| formula | space group | theory | G-modulus [GPa] | Young's modulus [GPa] |
|---|---|---|---|---|
| BaSiO3 | P212121 | r²SCAN | 31 | 80 |
| MgZnTeS | R3m | r2SCAN+rVV10 | 22 | 57 |
| Mg3Rh3In | R-3m | r²SCAN | 62 | 158 |
| In₂La₄O | I4/mmm, No. 139 | r2SCAN+rVV10 | 26 | 68 |
| NbRuP | Pnma | r²SCAN | 125 | 324 |
| Ta₃BiGd₁₂O₂₈ | C2/m, No. 12 | r²SCAN | 80 | 201 |
| Bi₂AgPm | P4/nmm, No. 129 | r2SCAN+rVV10 | 29 | 77 |
| W₄Ba₇O₁₉ | C2/m, No. 12 | r²SCAN | 51 | 129 |
| Rb2AgPS4 | P-1 | r²SCAN | 9 | 24 |
| Hf₅O₂ | C2/c, No. 15 | r²SCAN | 96 | 242 |
| Ga₅La₃O₁₂ | Ia3̄d, No. 230 | GGA-PBEsol | 72 | 187 |
| TaRh | Pmma | r²SCAN | 73 | 200 |